Computed values

Li2Ba2In (P4/mbm, #127) by r²SCAN (remark: the magnetic order is undecided) -> maximum atomic magnetic moment μ_max 0.04 μ_B, saturation magnetic polarisation Js 0.02 T, absolute value of the spin polarization at EF 6 %
Pu6Tl2C (Fm-3m) by r²SCAN -> maximum atomic magnetic moment μ_max 4.61 μ_B, saturation magnetic polarisation Js 1.76 T, absolute value of the spin polarization at EF 64 %, energy of the lowest non-ferromagnetic order relative to the ferromagnetic state 124 meV per magnetic atom
MgTi4Co5 (P4/mmm) by r²SCAN (remark: the magnetic order is undecided) -> maximum atomic magnetic moment μ_max 1.40 μ_B, saturation magnetic polarisation Js 0.28 T, absolute value of the spin polarization at EF 52 %, energy of the lowest non-ferromagnetic order relative to the ferromagnetic state 2 meV per magnetic atom
V6GeSi (Pm-3) by r²SCAN (remark: the magnetic order is undecided) -> maximum atomic magnetic moment μ_max 0.16 μ_B, saturation magnetic polarisation Js 0.15 T, absolute value of the spin polarization at EF 43 %, energy of the lowest non-ferromagnetic order relative to the ferromagnetic state 4 meV per magnetic atom
Ca3Ni2Ge3O12 (C2/c, #15) by r2SCAN+U -> maximum atomic magnetic moment μ_max 1.13 μ_B, saturation magnetic polarisation Js 0.10 T, energy of the lowest non-ferromagnetic order relative to the ferromagnetic state 1 meV per magnetic atom
K3Pd2O4 (Cmcm, #63) by r²SCAN (remark: the magnetic order is undecided) -> maximum atomic magnetic moment μ_max 0.24 μ_B, saturation magnetic polarisation Js 0.07 T, absolute value of the spin polarization at EF 100 %, energy of the lowest non-ferromagnetic order relative to the ferromagnetic state 1 meV per magnetic atom
Ni3O4 (Cmmm, #65) by r2SCAN+U -> maximum atomic magnetic moment μ_max 1.66 μ_B, saturation magnetic polarisation Js 0.00 T, energy of the lowest non-ferromagnetic order relative to the ferromagnetic state -105 meV per magnetic atom
Mg3Fe2O7 (Cmc21, #36) by r2SCAN+U -> maximum atomic magnetic moment μ_max 3.31 μ_B, saturation magnetic polarisation Js 0.00 T, energy of the lowest non-ferromagnetic order relative to the ferromagnetic state -14 meV per magnetic atom